Computed values

When a MgCd2ZnS4(11-20) slab in P3m1 (thickness t = 6.0 Å) is calculated with PW91 (remark: doubtful: it includes the strain energy of another functional's geometry), the surface energy is 0.43 J/m2.
When the (10-10) surface of Sc2VN3 in P-3m1 (5.2 Å film) is calculated with RPBE (remark: doubtful: it includes the strain energy of another functional's geometry), the surface energy is 2.20 J/m2.
When a Sr2HfZrO6(100) slab in I4/m (thickness t = 5.8 Å) is calculated with DFT-PBE, the surface energy is 0.95 J/m2.
We ran WC on a wurtzite GaP(11-20) slab in P63mc (thickness t = 5.8 Å) (remark: doubtful: it includes the strain energy of another functional's geometry) and found that its surface energy is 0.85 J/m2. Measurements on GaP (F-43m) find a surface energy of 2.6 J/m² (single crystal, (100) face, indentation bend fracture).
We ran DFT-PBE on a NbW2Mo3(010) slab in Amm2 (thickness t = 6.8 Å) and found that its surface energy is 2.99 J/m2.
When the (110) surface of TiVN2 in P4/mmm (4.1 Å film) is calculated with DFT-PBEsol, the surface energy is 1.33 J/m2.
We ran MACE-MPA-0 (machine-learned potential) on a Cu(111) slab in Fm-3m (thickness t = 16.5 Å) and found that its surface energy is 1.23 J/m2. When Cu (Fm-3m) is measured, the mean surface energy is 1.67 J/m² (solid-vapour, used for boundary data at 1065 C).
When an YAlGe(010) slab in Cmcm (thickness t = 5.2 Å) is calculated with PET-OMat-S (machine-learned potential), the surface energy is 1.12 J/m2.
When a ScInN2(11-20) slab in P3m1 (thickness t = 3.5 Å) is calculated with DFT-PBEsol, the surface energy is 1.42 J/m2.
When a TiNiSi2(100) slab in Pmn21 (thickness t = 7.6 Å) is calculated with RPBE (remark: doubtful: it includes the strain energy of another functional's geometry), the surface energy is 1.12 J/m2.
We ran LAK on the (100) surface of Al3As2Bi in I-4m2 (4.2 Å film) (remark: doubtful: it includes the strain energy of another functional's geometry) and found that its surface energy is 0.53 J/m2.
We ran DFT-r2SCAN on a delta′-Ti2N(001) slab (thickness t = 8.8 Å) and found that its surface energy is 2.05 J/m2.
We ran DFT (LDA) on the (001) surface of FeB-type MnB in Pnma (6.1 Å film) (remark: doubtful: it includes the strain energy of another functional's geometry) and found that its surface energy is 3.86 J/m2.
We ran AM05 on a Sc3InN4(100) slab in I4/mmm (thickness t = 11.3 Å) (remark: doubtful: it includes the strain energy of another functional's geometry) and found that its surface energy is 1.18 J/m2.
When a ScVC2(10-10) slab in R-3m (thickness t = 5.3 Å) is calculated with DFT-PBE, the surface energy is 2.83 J/m2.
When a NbRu2Al(110) slab in P4/mmm (thickness t = 6.6 Å) is calculated with DFT-PBE, the surface energy is 2.28 J/m2.
When the (0001) surface of Ni2Ga3 in P-3m1 (4.9 Å film) is calculated with PET-OMat-S (machine-learned potential), the surface energy is 1.24 J/m2.
We ran MACE-MPA-0 (machine-learned potential) on the (010) surface of PtNiGeSi in Pmc21 (17.6 Å film) and found that its surface energy is 1.52 J/m2.
We ran PET-OMAD-S (machine-learned potential) on a θ-Al2Cu(100) slab (thickness t = 8.9 Å) and found that its surface energy is 1.47 J/m2.
When a KCaCO3F(11-20) slab in P-6m2 (thickness t = 10.3 Å) is calculated with DFT-r2SCAN, the surface energy is 0.53 J/m2.
When an Al2S3(0001) slab in R-3c (thickness t = 8.2 Å) is calculated with DFT-r2SCAN (remark: doubtful: it includes the strain energy of another functional's geometry), the surface energy is 0.14 J/m2.
When a SrZn2As2(11-20) slab in P-3m1 (thickness t = 6.4 Å) is calculated with CHGNet 0.3.0 (machine-learned potential), the surface energy is 0.31 J/m2.
When the (001) surface of CoNiSi4 in C2/m (12.9 Å film) is calculated with DFT-r2SCAN, the surface energy is 1.99 J/m2.
We ran PET-OMat-S (machine-learned potential) on a RuVO4(010) slab in P21/c (thickness t = 7.2 Å) and found that its surface energy is 1.28 J/m2.